DFT results

Calculations on NaCo2O4 (Fd-3m, #227) with DFT-r2SCAN yield a magnetic moment per atom of 0.14 μ_B/atom.
With PBE+U, we obtain for Co2CrF6 (P42/mnm, #136) an E(lowest non-altermagnetic order) − E(lowest altermagnetic order) of 7.4 meV per magnetic atom, a mean altermagnetic spin-splitting energy ⟨ΔE⟩ of 0.075 eV and a largest altermagnetic splitting between spin-up and spin-down bands of 0.19 eV.